compound	space group	case	measured	theory	energy of formation [eV/atom]
intermetallic BaCaSn	#62	-	-	DFT (r2SCAN)	-0.8
Nb₄O₅N₃	#8	-	-	DFT (r2SCAN)	-2.1
KSiTe₂	#114	-	-	r²SCAN+rVV10	-0.6
titanium vanadium oxide (TiV₂O₇)	#205	-	-	DFT (r2SCAN)	-2.8
zirconium titanium nitride (Zr₂Ti₂N₃)	#65	-	-	DFT (r2SCAN)	-1.7
hafnium indium boride (HfInB)	#164	-	-	DFT (r2SCAN)	-0.6
Magnéli phase Ti₈O₁₅	-	-	formation enthalpy -7105 kJ/mol, or -3.2017 eV/atom (298 K)	DFT (r2SCAN)	-3.3
half-Heusler ZrCoBi	-	-	-	DFT (r2SCAN)	-0.4
hafnium vanadium oxide (Hf₄V₂O₁₃)	#15	-	-	DFT (r2SCAN)	-3.3
lithium tin telluride (LiSn₂Te₃)	#123	-	-	r²SCAN+rVV10	-0.4
Pb₁₆PdZr₄Ti₁₁O₄₈	#107	-	-	r²SCANh	-2.5
rubidium cobalt selenide (Rb₂CoSe₂)	#72	-	-	r²SCAN+rVV10	-1.0
Ge31TcTe8Se24	R3m	-	-	r²SCAN+rVV10	-0.1
mcbirneyite (Cu₃V₂O₈)	-	-	-	r²SCAN+U+rVV10	-1.6
orthorhombic Zr₃N₄	-	-	-	DFT (r2SCAN)	-1.7
SiC	#36	-	SiC (phase not stated): formation enthalpy -15 kcal/mol (298 K)	hybrid DFT (HSE06)	-0.2
hafnium tungsten chloride (HfW₃Cl₁₀)	#148	-	-	r²SCAN+rVV10	-1.4
rubidium nickel boride (RbNi₂B₂)	#63	-	-	DFT (r2SCAN)	-0.2
indium rhodium molybdenum oxide (In₁₅RhMo₈O₄₈)	#35	-	-	r²SCANh	-1.8
Hf₈Tl₃Pb₃B₄Bi₂	#25	spin polarization neglected	-	r²SCAN+rVV10	-0.5
lead niobium oxide (PbNb₂O₆)	#160	-	-	DFT-PBEsol	-2.4
P₂₀S₃	#7	-	-	r²SCAN+rVV10	0.0
(HBr)(HI)	#31	-	-	r²SCAN+rVV10	-0.1
K₃Ba₇₀(BO₃)₂₄P₂₃	#164	-	-	DFT (r2SCAN)	-2.5
Zn₃(SeH)₂Se₂	#43	-	-	r²SCAN+rVV10	-0.5
LiGeTaO₅	#14	-	-	DFT (r2SCAN)	-2.5
Li₂ZnGaAlS₅	#21	-	-	r²SCAN+rVV10	-1.2
NbMn	Pm-3m	-	-	DFT (r2SCAN)	0.0
niobium tungsten oxide (NbWO₄)	#2	-	-	DFT (r2SCAN)	-2.4
YBi2SbO6	P2/c	-	-	r²SCAN+U	-2.1
KCo4P3	P4/mmm	-	-	DFT (r2SCAN)	-0.5
potassium iridium germanide (KIr₂Ge₂)	#139	-	-	DFT (r2SCAN)	-0.4